According to DFT-PBEsol, ordered In0.4Ga0.6As (11-20) in R3m, no. 160 (6.2 Å film) has an ionization potential of 5.0 eV.
At the DFT-PBEsol level, Sb2Te3 in Immm, no. 71 shows a density of states within about 0.4 eV of the Fermi level of 0.619 states/eV per atom.
According to BLYP, CsGeBr2Cl (010) in Cm, no. 8 (4.0 Å film) has an ionization potential of 5.7 eV.
At the DFT-PBEsol level, the neutral Sn vacancy (V_Sn) in La2Pd2ZnSn in Pc, no. 7 (24-atom cell, from the pure elements) shows a formation energy of 2.1 eV.